Calculated properties

- F$_{4}$MgPd in Cmmm: PBEsol DOS near E$_{F}$ (about ±0.2 eV) 0.808 states/eV per atom
- CoMnRhTi(110) surface in F$\bar{4}$3m, 8.4 Å thin film: LDA DOS near E$_{F}$ (about ±0.2 eV) 0.733 states/eV per atom, near-E$_{F}$ spin polarization -0.87 %, largest single-site spin moment (m$_{max}$) 3.401 μ_B
- Mo$_{4}$PtTa$_{5}$(110) surface in P4/mmm, 9.1 Å thin film: PBEsol (remark: doubtful) DOS near E$_{F}$ (about ±0.2 eV) 0.742 states/eV per atom
- D019 Ir$_{3}$W(10$\bar{1}$1) surface, 16.1 Å thin film: LDA DOS near E$_{F}$ (about ±0.2 eV) 0.740 states/eV per atom
- Nb$_{5}$S$_{4}$(101) surface in I4/m, 6.2 Å thin film: AM05 DOS near E$_{F}$ (about ±0.2 eV) 0.591 states/eV per atom
- MoNb$_{4}$W$_{5}$(110) surface in P4/mmm, 9.0 Å thin film: optPBE-vdW (remark: doubtful) DOS near E$_{F}$ (about ±0.2 eV) 0.780 states/eV per atom
- mu-phase Ni$_{6}$Ta$_{7}$(10$\bar{1}$1) surface, 12.5 Å thin film: r2SCAN+rVV10 DOS near E$_{F}$ (about ±0.2 eV) 1.002 states/eV per atom
- Au$_{2}$Y$_{3}$Zn(110) surface in P4/mmm, 10.1 Å thin film: MGGAC DOS near E$_{F}$ (about ±0.2 eV) 0.750 states/eV per atom
- TiW in Cmme: TASK DOS near E$_{F}$ (about ±0.2 eV) 1.188 states/eV per atom, avg. Fermi velocity v$_{F}$ 3.323 10⁵ m/s
- As$_{2}$MoSc$_{6}$(10$\bar{1}$0) surface in P$\bar{6}$2m, 18.8 Å thin film: WC DOS near E$_{F}$ (about ±0.2 eV) 0.778 states/eV per atom
- PtRh$_{2}$V(100) surface in Ama2, 6.5 Å thin film: r2SCAN+SOC DOS near E$_{F}$ (about ±0.2 eV) 1.242 states/eV per atom
- In$_{5}$Rh$_{2}$Zn(001) surface in P4$_{2}$/m, 3.6 Å thin film: r²SCAN DOS near E$_{F}$ (about ±0.2 eV) 0.684 states/eV per atom
- PtU(001) surface in Cmcm, 9.9 Å thin film: BEEF-vdW DOS near E$_{F}$ (about ±0.2 eV) 2.173 states/eV per atom, near-E$_{F}$ spin polarization 46.71 %, largest single-site spin moment (m$_{max}$) 2.279 μ_B
- CuInNi$_{2}$ in I$\bar{4}$m2: BLYP DOS near E$_{F}$ (about ±0.2 eV) 0.551 states/eV per atom, avg. Fermi velocity v$_{F}$ 5.273 10⁵ m/s
- SrRh2Sn2 in I4/mmm, (101) surface, 4.1 Å film: MS-PBEl (remark: doubtful) DOS near E$_{F}$ (about ±0.2 eV) 0.747 states/eV per atom
- Au$_{2}$Ca$_{2}$Zn, (100) film, with a thickness of about 11 Å, orientation given in the ordered crystal's own axes: r²SCAN (remark: doubtful) DOS near E$_{F}$ (about ±0.2 eV) 0.434 states/eV per atom